Computed values

beta-brass (CuZn) by DFT-LDA (remark: doubtful: it includes the strain energy of another functional's geometry) → E_form -0.07 eV per atom [measured: formation enthalpy = -23 kJ/mol, or -0.12 eV/atom]
In2GaNAs2 in Imm2 by WC → mean density of states in a window of roughly ±0.2 eV centred on EF 0.107 states/eV per atom